{"formula": "dimerized Si(100) (2×1) with a single F chemisorbed on every dimer atom", "case": "one impact of a neutral 25 eV Kr atom, incident at 0° to the surface normal, trajectory 1.31 Å and 0.63 Å from two Si atoms at 2.5 Å and 3.9 Å below the top respectively, 0 K slab, depth zero at the host's highest atom and increasing inward", "xc": "r2SCAN molecular dynamics", "remark": "one trajectory, not a mean", "kinetic energy of the projectile (at 1.3 fs) [eV]": 25.02, "kinetic energy of the projectile (at 9.8 fs) [eV]": 24.94, "kinetic energy of the projectile (at 18.4 fs) [eV]": 24.47, "kinetic energy of the projectile (at 27.2 fs) [eV]": 23.44, "kinetic energy of the projectile (at 36.1 fs) [eV]": 22.74, "kinetic energy of the projectile (at 45.1 fs) [eV]": 22.45}
{"formula": "restructured variant of non-crystalline Si₃N₄ carrying both NH and F", "case": "one impact of a neutral 25 eV H atom, θ = 0°, impact point 0.1 Å from the uppermost Si atom, impact parameter 0.69 Å to an F at +0.6 Å and 0.10 Å to an Si at −0.8 Å relative to the top, T_s = 0 K, depth positive below the highest host atom, negative above", "xc": "r2SCAN molecular dynamics", "remark": "one trajectory, not a mean; a learned potential made the glass", "kinetic energy of the projectile (at 6.1 fs) [eV]": 14.83, "kinetic energy of the projectile (at 7.1 fs) [eV]": 20.52, "kinetic energy of the projectile (at 9.1 fs) [eV]": 21.06, "kinetic energy of the projectile (at 11.8 fs) [eV]": 4.16, "kinetic energy of the projectile (at 14.9 fs) [eV]": 20.98, "kinetic energy of the projectile (at 16.9 fs) [eV]": 21.51}
{"formula": "amorphous SiO2 with 1.4 free OH per nm²", "case": "one impact of a neutral 35 eV Ar atom, incident along the normal, on a line that passes 0.34 Å from O 0.6 Å below the top and 1.46 Å from Si 1.2 Å below the top, slab at 0 K, depths below the host's highest atom, negative above it", "xc": "r2SCAN molecular dynamics", "remark": "the total energy wasn't well conserved; one trajectory, not a mean; a learned potential made the glass", "kinetic energy of the projectile (at 38.3 fs) [eV]": 4.60, "kinetic energy of the projectile (at 51.6 fs) [eV]": 4.55, "kinetic energy of the projectile (at 92.1 fs) [eV]": 5.06, "kinetic energy of the projectile (at 135.4 fs) [eV]": 1.07, "kinetic energy of the projectile (at 216.9 fs) [eV]": 0.35, "kinetic energy of the projectile (at 325.6 fs) [eV]": 0.49}